Calculated properties

[GGA-PBEsol] IrSi (space group Pnma), randomly placed Si atoms on Ir sites, 6.0 per 100 lattice sites, or 12% of the Ir sites (remark: a cell changed shape, which a film might not allow): shortest distance from Ir to the nearest Ir = 2.72 Å, shortest distance from Ir to the nearest Si = 2.30 Å, shortest distance from Si to the nearest Si = 2.32 Å